According to r2SCAN on HSE06 geometries, interstitial Si in diamond cubic Si (Fd-3m) (charge -1, spin 1/2, about C2v symmetry, nucleus: Si with 4 Si at 2.34 to 2.35 Å, 3.98 Å from the atom with the most spin, mean of 4 alike) (remark: probably depends on the cell's size; sensitive to the k-mesh; the isotropic part lacks core polarization) has an isotropic ²⁹Si hyperfine coupling a of -38.7 MHz and an axial ²⁹Si hyperfine coupling b (A∥ = a + 2b) of -0.48 MHz.